Simulation summary

Formula	Symmetry	Case	Theory	Remark	Result
wurtzite ZnO	P63mc	N on O's site next to a vacancy of Zn, charge 0, spin 1/2, about C1 symmetry, nucleus: Zn with 3 O at 1.96 to 1.99 Å and 1 N at 1.99 Å, 1.99 Å from the atom with the most spin	DD-PBE0 on HSE06 geometries	this charge is never the stable one; the sign means little, as η is near 1	quadrupole coupling constant of ⁶⁷Zn 17.3 MHz
indium gallium zinc oxide	P2/m	vacancy-Sn pair (VIn–SnIn), Ga and Zn ordered in rows, charge -1, spin 1/2, on the In site with 6 O at a mean 2.19 Å and the In site with 6 O at a mean 2.19 Å, about C1 symmetry, nucleus: Zn with 5 O at 1.97 to 2.20 Å, 2.02 Å from the atom with the most spin	PBEsol on HSE06 geometries	-	quadrupole coupling constant of ⁶⁷Zn -12.3 MHz; Voronoi atomic spin population ρ 0.041 electrons